{"compound": "HCOOH* → HCO* + OH* on Ir(111) precovered with 7.8 Cl atoms/nm²", "system": "1.03 nm² cell", "method": "rev-vdW-DF2", "remark": "this method missed its lab check on clean surfaces' barriers; the layer rearranges into a higher form than its reference, and a lower one may exist; the search may have missed a lower arrangement of the layer", "activation barrier relative to the adsorbed reactant [eV]": 1.06, "reverse activation barrier from the separately adsorbed products [eV]": 0.37, "E_TS relative to the gas-phase reactant [eV]": 0.77}
{"compound": "reaction Rh(EtCp)(chd)* → Rh(EtCp)* + chd* on Rh(111) precovered with 5.7 NH per nm²", "system": "1.57 nm² cell, chd: 1,3-cyclohexadiene", "method": "rev-vdW-DF2", "remark": "this method missed its lab check on clean surfaces' barriers; the path may rise further; a lower path may have been missed; only an estimate, as no saddle converged", "activation barrier relative to the adsorbed reactant [eV]": 1.64, "E_TS relative to the gas-phase reactant [eV]": 0.65}
{"compound": "reaction Ru(acac)2(CO)2* → Ru(CH3C(O)CHC(CH2)O)(acac)(CO)2* + H* on Ru(10-11)", "system": "acac: acetylacetonate", "method": "RPBE//rev-vdW-DF2", "remark": "close to its periodic image, so may depend on the cell's size", "activation barrier relative to the adsorbed reactant [eV]": 0.16, "E_TS relative to the gas-phase reactant [eV]": -0.07}